Calculations on LiZrRhPb (F-43m) with MS2 yield a conduction-band effective mass of 2.42 mₑ.

Calculations on Al2PbS4 (I422, #97) with HISS yield a conduction-band effective mass of 0.29 mₑ.

Calculations on Cd4S3Te (Pm, #6) with r²SCAN yield a conduction-band effective mass of 0.14 mₑ.

Calculations on CaSrSi (P42/mmc, #131) with r²SCAN (remark: doubtful) yield a conduction-band effective mass of 0.49 mₑ.

Calculations on Hg3PbS4 (P-43m) with MS1 yield a conduction-band effective mass of 0.50 mₑ.

With r2SCAN-L, we obtain for YCO3F (P-62m, #189) a conduction-band effective mass of 1.90 mₑ.

With HSE, we obtain for Zn2Mg2S3Te (R3m, #160) a conduction-band effective mass of 0.21 mₑ.

Calculations on TiSi2C3 (P3m1) with optB88-vdW (remark: doubtful) yield a conduction-band effective mass of 1.16 mₑ.

With MS-PBEl, we obtain for Sn3BaTe4 (Pm-3m, #221) (remark: doubtful: the gap is so narrow that the bands may be inverted) a conduction-band effective mass of 0.10 mₑ.

With SOGGA11, we obtain for MoZnN2 (P63/mmc, #194) a conduction-band effective mass of 0.56 mₑ.

Calculations on In3Al2P4As (R3m) with r²SCAN yield a conduction-band effective mass of 0.12 mₑ.

Calculations on PbCdSe2 (P-4m2) with r²SCAN yield a conduction-band effective mass of 0.70 mₑ.

Calculations on AgCu2C3N3S3 (Cm, #8) with HSE03 yield a conduction-band effective mass of 0.56 mₑ.

With rVV10, we obtain for ThOHF (R-3m, #166) a conduction-band effective mass of 5.36 mₑ.

Calculations on CoLa6O12 (R-3, #148) with HSE (remark: doubtful) yield a conduction-band effective mass of 4.32 mₑ.

Calculations on HgZnSe2 (Cm, #8) with r²SCAN yield a conduction-band effective mass of 0.05 mₑ.